Compound; Symmetry; Case; Theory; Remark; Average electron effective mass [mₑ]
BiSbAs2O10; P-1, No. 2; -1% (100) biaxial strain; DFT-PBE; -; 0.65
Li4Nb3Mn3Te2O16; Cm, No. 8; uniaxially strained by +2.4% along [010], zero transverse strain; DFT-r2SCAN; not the ground state; 2.47
YScAl2N4; Pmm2, No. 25; -0.75% (100) biaxial strain; DFT-PBE; -; 0.36
ordered PbZr0.5Ti0.5O3; P4mm, No. 99; -1% (100) biaxial strain; GLLB-SC; doubtful; 0.45
ordered Sc0.5In0.5N; R-3m, No. 166; -; TPSS; -; 0.69
ordered Cd0.4Zn0.6Se0.2Te0.8; R3m, No. 160; uniaxially strained by -2.4% along [1-100], zero transverse strain; DFT (LDA); -; 0.07
HfGeSi4N8; R3m, No. 160; -1% (10-10) biaxial strain; DFT-r2SCAN; -; 0.37
ScNbO4; P-4m2, No. 115; -; DFT-PBE; doubtful; 0.64
Mn2TiMoO7; Cm; -; PBE+U; -; 2.39
CaB2SnO6; R-3; -; AM05; -; 0.75
TaNO; C2/m; +0.8% uniaxial strain along [001]; DFT-PBEsol; -; 1.12
ordered In0.5Sc0.25Al0.25N; I-42m, No. 121; -; DFT-PBE; -; 0.23
calcite-type ScBO3; -; -; BLYP; -; 1.57
ZrSi2N4; R3m, No. 160; -; DFT-r2SCAN; -; 0.85
ordered SnS0.5Se0.5; Amm2, No. 38; -; rev-vdW-DF2; -; 0.20
InGaAlN3; P3m1, No. 156; -; DFT-PBEsol; -; 0.15
Zn3STe2; C222, No. 21; +1.2% (001) biaxial strain; DFT-PBEsol; -; 0.11
V2MoO8; -; sheet, uniaxially strained by +0.5% along a shortest lattice vector; DFT-r2SCAN; -; 0.98
K4AgAuSbP; Cm; -; DFT-PBEsol; -; 0.31
Pb4SnSe4Te; R3m; -; rev-vdW-DF2; doubtful: the gap is so narrow that the bands may be inverted; 0.11
Mg2GeZnO4; P4mm, No. 99; -; AM05; -; 0.42
ZrCl4; P2/c; at 3 GPa; GLLB-SC; -; 1.58
InGa2N3; Cm, No. 8; +2% (100) biaxial strain; DFT-PBE; -; 0.07
2H-WSe2; -; under +4.5% shear between [1-100] and [0001]; DFT-PBE; doubtful; 0.44